DFT results

MgTaRh2 (P4/mmm), (110) surface, 10.7 Å film / DFT-PBEsol / density of states within about 0.2 eV of the Fermi energy 0.689 states/eV per atom
PdTa2Te6 (C2/m), sheet, 1 layer / rev-vdW-DF2 / density of states within about 0.2 eV of the Fermi energy 0.261 states/eV per atom